DFT results

NiZnInSb (space group P3m1), +1% biaxial strain in the (0001) plane by GGA-PBE -> density of states within about 0.2 eV of the Fermi level 0.398 states/eV per atom, mean Fermi velocity 7.631 10⁵ m/s, energy relative to the unstrained cell 1.786 meV/atom, mean in-plane stress, positive in tension 1.435 GPa
Ga3N2As (space group P3m1), +0.5% biaxial strain in the (0001) plane by MS2 -> density of states within about 0.2 eV of the Fermi level 0.097 states/eV per atom
ordered Si0.5Sn0.5 (space group Cm), +2% biaxial strain in the (010) plane by GGA-PBEsol -> density of states within about 0.2 eV of the Fermi level 0.086 states/eV per atom, energy relative to the unstrained cell 7.667 meV/atom, mean in-plane stress, positive in tension 2.318 GPa
MnCrB7C (space group Pm) by LDA -> density of states within about 0.2 eV of the Fermi level 0.321 states/eV per atom, spin polarisation near the Fermi level 6.72 %, largest spin moment on one atom 0.389 μB
AgInBi (space group Imm2), -2% uniaxial strain along [010] by GGA-PBEsol -> density of states within about 0.2 eV of the Fermi level 0.436 states/eV per atom, mean Fermi velocity 9.429 10⁵ m/s, uniaxial stress, positive in tension -0.367 GPa
Zr4WC5 (space group R-3m), +1.5% uniaxial strain along [0001] by GGA-PBEsol -> density of states within about 0.2 eV of the Fermi level 0.235 states/eV per atom, energy relative to the unstrained cell 3.260 meV/atom, uniaxial stress, positive in tension 5.971 GPa
MoReSe4 (space group P-6m2), at 3 GPa by rev-vdW-DF2 -> density of states within about 0.2 eV of the Fermi level 0.538 states/eV per atom
SnTe2 (space group P-3m1), on the lattice of PtTe2 by LDA+SOC -> density of states within about 0.2 eV of the Fermi level 0.405 states/eV per atom, mean Fermi velocity 11.47 10⁵ m/s
ordered YCI0.5Br0.5, 2D slab, +3% uniaxial strain in its plane, at right angles to a shortest lattice vector by GGA-PBE (remark: doubtful: the k-mesh, or the interpolation on it, may be too coarse) -> density of states within about 0.2 eV of the Fermi level 0.333 states/eV per atom
ordered Sn0.25Ge0.75 (space group P63mc) by GGA-PBE -> density of states within about 0.2 eV of the Fermi level 0.058 states/eV per atom
AgIn (space group P-3m1), +1% biaxial strain in the (0001) plane by r2SCAN+SOC (remark: doubtful: the k-mesh, or the interpolation on it, may be too coarse) -> density of states within about 0.2 eV of the Fermi level 0.353 states/eV per atom, mean Fermi velocity 9.733 10⁵ m/s
CuRu3 (space group R-3m) by revPBE -> density of states within about 0.2 eV of the Fermi level 0.893 states/eV per atom